{"compound": "elemental silicon", "system": "substitutional Li (Li_Si)", "method": "hybrid DFT (HSE06)", "dNN(Li–Si) at q = -2 [Å]": 2.33, "Li displacement from the ideal lattice site, charge state -2 [Å]": 0.33}